HSE06 run on RuCrP2 in Pmc21 (remark: doubtful: it includes the strain energy of another functional's geometry) finished: energy of formation = -0.4 eV/atom
PET-MAD-S 1.6 (machine-learned potential) run on Cs4BeP2 in R-3m finished: energy of formation = -0.5 eV/atom
AM05 run on MgAl₂Te₄ in Ama2, No. 40 (remark: doubtful: it includes the strain energy of another functional's geometry) finished: energy of formation = -0.5 eV/atom
MS-B86bl run on Ba₃Al₂SnO₉ in P-3m1, No. 164 finished: energy of formation = -2.3 eV/atom
LDA run on NiCuAl₂ in R3m, No. 160 (remark: doubtful: it includes the strain energy of another functional's geometry) finished: energy of formation = -0.1 eV/atom
MACE-MPA-0 (machine-learned potential) run on BaSrCa₂Au₄In₄ in C2/m, No. 12 finished: energy of formation = -0.6 eV/atom
PBEsol run on Gd₂Bi₂S₃O₃ in Cm, No. 8 finished: energy of formation = -1.8 eV/atom
SevenNet-0 (machine-learned potential) run on RbVBr₃ in P6₃/mmc, No. 194 finished: energy of formation = -1.3 eV/atom
vdW-DF2 run on CdZn₂S₃ in R3m, No. 160 (remark: doubtful: it includes the strain energy of another functional's geometry) finished: energy of formation = -0.8 eV/atom
BEEF-vdW run on Al₃GaS₄I₄ in Cm, No. 8 finished: energy of formation = -1.0 eV/atom
HSE06 run on Sc₆GeS₅ in C2/m, No. 12 finished: energy of formation = -1.9 eV/atom
BEEF-vdW run on La₄Bi₂AsN₂ in C2/m, No. 12 (remark: doubtful: it includes the strain energy of another functional's geometry) finished: energy of formation = -1.2 eV/atom